{"compound": "amorphous InGaZnO4 of low density (4.75 g/cm³)", "system": "O atom (bonded to 1 In and 2 Zn at 1.89 to 2.07 Å), defect-free, quenched sample 7", "method": "r2SCAN with semicore states", "remark": "such values missed their lab check; a learned potential made the glass; the sign means little, as η is near 1", "¹⁷O quadrupole coupling C_Q (eQV_zz/h) [MHz]": -3.12}